{"compound": "tungsten diselenide (WSe2)", "space_group": "No. 62", "method": "PBE", "ρ_calc [g/cc]": 7.56, "energy above the lowest-energy combination of other phases [meV atom⁻¹]": 92, "crystal binding energy relative to isolated atoms [eV per atom]": 5.02, "electronic DOS g(EF) [per eV per atom]": 0.15, "experiment": "WSe2 (P63/mmc): density 9.32 g/cm³, cohesive energy 5.13 eV per atom (heats of formation)"}
{"compound": "SrRuF5", "space_group": "C2/c", "method": "r2SCAN", "ρ_calc [g/cc]": 4.04, "energy above the lowest-energy combination of other phases [meV atom⁻¹]": 52, "crystal binding energy relative to isolated atoms [eV per atom]": 4.64}
{"compound": "lanthanum copper rhenium oxide (La4Cu3ReO12)", "space_group": "No. 59", "method": "r2SCAN", "ρ_calc [g/cc]": 6.19, "energy above the lowest-energy combination of other phases [meV atom⁻¹]": 36, "crystal binding energy relative to isolated atoms [eV per atom]": 5.94}
{"compound": "BiGaO3", "space_group": "R3c", "method": "r2SCAN", "atomic volume [Å³/atom]": 12.1}
{"compound": "GaZnSbTe", "space_group": "No. 160", "method": "r2SCAN+rVV10", "remark": "the crystal is unstable", "reaction energy for loss of solid Te [eV per Te atom]": 0.99}
{"compound": "Cs2HgI4", "space_group": "P21/m", "method": "r2SCAN+rVV10", "ρ_calc [g/cc]": 4.90, "energy above the lowest-energy combination of other phases [meV atom⁻¹]": -5, "crystal binding energy relative to isolated atoms [eV per atom]": 2.36}
{"compound": "LaNbF8", "space_group": "Cccm", "method": "r2SCAN", "ρ_calc [g/cc]": 3.52, "energy above the lowest-energy combination of other phases [meV atom⁻¹]": 53, "crystal binding energy relative to isolated atoms [eV per atom]": 5.49}
{"compound": "tantalum rhenium carbide (Ta3Re2C3)", "space_group": "No. 139", "method": "PBE", "atomic volume [Å³/atom]": 12.2}